Calculations on Sb incorporated on the Te sublattice in tetragonal Al2SiTe (I-42d, no. 122) with a hydrogen-like model (on r2SCAN's band mass) (remark: a hydrogen-like estimate) yield a deepest defect energy level (above the VBM or below the CBM, whichever is closer) of 0.04 eV and a dopant acceptor ionization energy EA − EV of 0.04 eV. With r2SCAN, we obtain for ZnGaAlTe4 (I-4) a cell volume per atom of 30.9 A^3/atom. With r2SCAN+rVV10, we obtain for Cu15Te8 (P3m1) (remark: with most of the surface rearranged) an elongation of the Wulff polyhedron of 1, an equilibrium morphology flatness of 1.631, a surface area fraction of the dominant form on the equilibrium crystal shape of 46 %, an area-averaged γ of the equilibrium crystal shape (ECS) of 0.37 J/m^2, an energy of formation of a 5 nm nanocrystal of 0.010 eV atom⁻¹ and a sphericity of the Wulff shape of 0.85. Calculations on tetragonal intermetallic RuPt8 (I4/mmm, no. 139) with r2SCAN yield a modulus of rigidity (G) of 81 GPa and a Young's modulus E of 221 GPa. With r2SCAN, we obtain for rhombohedral Sb3AsSe6 (R3, no. 146) a magnetization M of 0.00 μB/atom. With r2SCAN+U, we obtain for monoclinic strontium copper magnesium oxide (Sr7Cu16MgO24) (Cm, no. 8) a highest magnetic moment on any atom of 0.60 μB and a Js of 0.00 T. Calculations on rhombohedral Sr3SO6 (R-3, no. 148) with r2SCAN yield a density ρ of 5.07 g/cm³, an energy above the lowest-energy combination of other phases of 300 meV/atom and an atomization energy per atom of 4.88 eV atom⁻¹. With r2SCAN, we obtain for TaSi2 (I4/mmm) a density ρ of 9.05 g/cm³, an atomization energy per atom of 6.14 eV atom⁻¹ and a DOS at EF of 0.259 per eV per atom. As measured, TaSi2 (C40, P6222) has a density of 9.1 g/cm³.